α-aluminium oxide (R3̄c), P_Al, net spin 1 μB at charge +1 and 0 μB at charge 0
functional: HSE06
remark: one charge is never the lowest (negative U); such values missed their lab check
0 K emission peak width (FWHM) for capture of a CBM electron by the +1 charge state: 0.89 eV
luminescence band width at 0 K for capture of a hole by the defect with charge 0: 0.80 eV

4H-silicon carbide, W_Si, on the quasi-cubic site of Si, net spin 0 μB at charge +2 and 1 μB at charge +1
functional: HISS
remark: such values missed their lab check
0 K emission peak width (FWHM) for capture of a CBM electron by the +2 charge state: 0.41 eV
luminescence band width at 0 K for capture of a hole by the defect with charge +1: 0.41 eV

diamond cubic Si (Fd-3m), interstitial Fe, net spin 3 μB at charge +1 and 2 μB at charge 0
functional: r2SCAN
remark: this level is far from its measurements; such values missed their lab check
0 K emission peak width (FWHM) for capture of a CBM electron by the +1 charge state: 0.10 eV

m-hafnium dioxide, Se_O, on the O site with 3 Hf neighbours at a mean 2.08 Å, net spin 1 μB at charge +1 and 0 μB at charge 0
functional: DD-r2SCAN
remark: it has rearranged away from the named sites; one charge is never the lowest (negative U); such values missed their lab check
0 K emission peak width (FWHM) for capture of a CBM electron by the +1 charge state: 0.55 eV

β-silicon nitride, Sb_N, on the N site with 3 Si neighbours at a mean 1.74 Å, net spin 1 μB at charge +1 and 0 μB at charge 0
functional: HSE06
remark: it has rearranged away from the named sites; one charge is never the lowest (negative U); such values missed their lab check
0 K emission peak width (FWHM) for capture of a CBM electron by the +1 charge state: 0.57 eV

monoclinic zirconium oxide (P2₁/c), W_Zr, net spin 1 μB at charge +1 and 2 μB at charge 0
functional: HISS
remark: the host also self-traps holes; such values missed their lab check
luminescence band width at 0 K for capture of a hole by the defect with charge 0: 0.57 eV

gallium(III) nitride (GaN), Nb_Ga, net spin 1 μB at charge +1 and 2 μB at charge 0
functional: DD-r2SCAN
remark: such values missed their lab check
luminescence band width at 0 K for capture of a hole by the defect with charge 0: 0.47 eV

low quartz (silicon dioxide), Ptᵢ, net spin 1 μB at charge -1 and 0 μB at charge -2, in a metastable form at charge -2
functional: r2SCAN
remark: one charge is never the lowest (negative U); such values missed their lab check
luminescence band width at 0 K for capture of a hole by the defect with charge -2: 0.53 eV

diamond-cubic Ge (Fd-3m), Hg on Ge's site, net spin 2 μB at charge 0 and 1 μB at charge -1
functional: HSE06
remark: the spin is unsure; less sure for a partly filled level; depends on the cell's size; such values missed their lab check
0 K emission peak width (FWHM) for capture of a CBM electron by the 0 charge state: 0.06 eV
luminescence band width at 0 K for capture of a hole by the defect with charge -1: 0.05 eV